DFT results

When CuPt-ordered InGaAs2 is calculated with MACE-MPA-0 (machine-learned potential), the K_0 is 53 GPa.

When AuFeV2O7 (C2) is calculated with PET-OMat-S (machine-learned potential), the K_0 is 75 GPa.

We ran PET-MAD-S 1.6 (machine-learned potential) on HfMoN2 (P-6m2) and found that its K_0 is 204 GPa.

We ran PET-OMat-S (machine-learned potential) on Cd3SSeTe (Cc) and found that its K_0 is 44 GPa.

We ran PET-MAD-S 1.6 (machine-learned potential) on CdHg3STe3 (Pmm2) and found that its K_0 is 42 GPa.

We ran GGA-PBEsol on HfSi2GeO8 (Pm) and found that its K_0 is 28 GPa.

We ran GGA-PBEsol on SnSi4 (C2/m) and found that its K_0 is 79 GPa.

We ran GGA-PBE on rutile SnO2 and found that its K_0 is 153 GPa. In experiments on it, the bulk modulus is 200 GPa (cassiterite, isothermal).